DFT results

ordered K0.8Na0.2Cl (Immm) (pressure: 4 GPa) was studied in SevenNet-0 (machine-learned potential), where its H − H(I4/m) equals 0.080 meV/atom.